{"compound": "BiCdPdRh", "space_group": "Cmcm, No. 63", "method": "a learned potential, on a structure that the potential relaxed and DFT didn't", "volume of the MLFF-optimized structure without DFT optimization [Å^3/atom]": 18.07, "formation energy from a machine-learning potential on its own relaxed structure without DFT relaxation [eV atom⁻¹]": -0.245, "ML-potential decomposition energy (negative if stable, structure relaxed by the potential and not by DFT) [meV atom⁻¹]": 91}
{"compound": "ordered Ta2Te0.5Se0.5", "space_group": "Pmma, No. 51", "method": "a learned potential, on a structure that the potential relaxed and DFT didn't", "volume of the MLFF-optimized structure without DFT optimization [Å^3/atom]": 20.28, "formation energy from a machine-learning potential on its own relaxed structure without DFT relaxation [eV atom⁻¹]": -0.418, "ML-potential decomposition energy (negative if stable, structure relaxed by the potential and not by DFT) [meV atom⁻¹]": -2}
{"compound": "V2InLi3O8", "space_group": "P1, No. 1", "method": "a learned potential, on a structure that the potential relaxed and DFT didn't", "volume of the MLFF-optimized structure without DFT optimization [Å^3/atom]": 13.18, "formation energy from a machine-learning potential on its own relaxed structure without DFT relaxation [eV atom⁻¹]": -2.326, "ML-potential decomposition energy (negative if stable, structure relaxed by the potential and not by DFT) [meV atom⁻¹]": 61}
{"compound": "Pd7La6Li16", "space_group": "Fm-3m, No. 225", "method": "a learned potential, on a structure that the potential relaxed and DFT didn't", "volume of the MLFF-optimized structure without DFT optimization [Å^3/atom]": 18.92, "formation energy from a machine-learning potential on its own relaxed structure without DFT relaxation [eV atom⁻¹]": -0.266, "ML-potential decomposition energy (negative if stable, structure relaxed by the potential and not by DFT) [meV atom⁻¹]": 114}
{"compound": "Zr3MgN", "space_group": "P-3m1, No. 164", "method": "a learned potential, on a structure that the potential relaxed and DFT didn't", "volume of the MLFF-optimized structure without DFT optimization [Å^3/atom]": 18.80, "formation energy from a machine-learning potential on its own relaxed structure without DFT relaxation [eV atom⁻¹]": -0.762, "ML-potential decomposition energy (negative if stable, structure relaxed by the potential and not by DFT) [meV atom⁻¹]": 47}
{"compound": "Sn9Ta7N24", "space_group": "R-3", "method": "a learned potential, on a structure that the potential relaxed and DFT didn't", "volume of the MLFF-optimized structure without DFT optimization [Å^3/atom]": 12.26, "formation energy from a machine-learning potential on its own relaxed structure without DFT relaxation [eV atom⁻¹]": -0.282, "ML-potential decomposition energy (negative if stable, structure relaxed by the potential and not by DFT) [meV atom⁻¹]": 230}
{"compound": "HfGe", "space_group": "Cmcm, No. 63", "method": "a learned potential, on a structure that the potential relaxed and DFT didn't", "volume of the MLFF-optimized structure without DFT optimization [Å^3/atom]": 19.44, "formation energy from a machine-learning potential on its own relaxed structure without DFT relaxation [eV atom⁻¹]": -0.584, "ML-potential decomposition energy (negative if stable, structure relaxed by the potential and not by DFT) [meV atom⁻¹]": 150}
{"compound": "Pd13MgCaNaSi2", "space_group": "P4mm, No. 99", "method": "a learned potential, on a structure that the potential relaxed and DFT didn't", "volume of the MLFF-optimized structure without DFT optimization [Å^3/atom]": 15.42, "formation energy from a machine-learning potential on its own relaxed structure without DFT relaxation [eV atom⁻¹]": -0.474, "ML-potential decomposition energy (negative if stable, structure relaxed by the potential and not by DFT) [meV atom⁻¹]": 67}